Calculated properties

We ran r2SCAN on a (001)-oriented surface of hafnium silicon selenide (HfSiSe) [P4/nmm] (Se termination above Hf) and found that its work function is 4.75 eV. When a (010)-oriented surface of Y5BiTe5 [C2/m] (Y5BiTe5 termination above Y5BiTe5) is calculated with r2SCAN+rVV10, the work function is 3.35 eV. We ran r2SCAN on a (100)-oriented surface of Mg3MnNi2 [Fd-3m] (a half-occupied layer of Mn termination above 2 Ni) and found that its work function is 3.98 eV. We ran r2SCAN on a (0001)-oriented surface of SrYPd4In2 [P-6m2] (a half-occupied layer of Sr termination above Pd) and found that its work function is 2.29 eV. We ran r2SCAN on the (021) surface of ScPtGa2 [Cmcm] (ending in Sc over 2 Ga) and found that its work function is 3.92 eV. When a (210)-oriented surface of Mg2CoRh5B2 [P4/mbm] (Rh2B2 termination above Rh) is calculated with r2SCAN, the work function is 4.96 eV. We ran r2SCAN on a (0001)-oriented surface of YMgGa [P-62m] (Y3Ga termination above Mg3Ga2) and found that its work function is 3.44 eV. We ran r2SCAN on a (001)-oriented surface of Ca5Rh2 [C2/c] (a half-occupied layer of Ca termination above Ca and CaRh) and found that its work function is 2.69 eV. We ran r2SCAN on a (331)-oriented surface of zinc-blende cobalt mononitride (a half-occupied layer of Co termination above a half-occupied layer of N and Co) and found that its work function is 4.86 eV. When a (0001)-oriented surface of C36 HfZn2 [P6_3/mmc] (3 Zn termination above Hf and Zn) is calculated with r2SCAN, the work function is 4.64 eV. When a (001)-oriented surface of LaYb3S6 [P2_1/m] (S termination above Yb and S) is calculated with r2SCAN+rVV10, the work function is 5.65 eV. We ran r2SCAN on a (121)-oriented surface of Li4NbO4 [I4/m] (2 O termination above Li2Nb) and found that its work function is 4.05 eV.